First-principles data

| crystal | case | functional | remark | A_iso(²⁹Si) [MHz] | silicon-29 dipolar hyperfine coupling constant (A∥ − A_iso)/2 [MHz] |
|---|---|---|---|---|---|
| 4H-SiC | aluminum-oxygen pair (Al_{Si}–O_{C}), 4H polytype, charge 0, spin 1/2, on the hexagonal site of C and the quasi-cubic site of Si, about C1 symmetry, nucleus: Si with 4 C at 1.87 to 1.89 Å, 2.9 Å from the atom with the most spin, the 3rd highest in isotropic coupling's size of 3 such | DD-PBE0 on HSE06 geometries | the isotropic part lacks core polarization | -28.3 | -2.14 |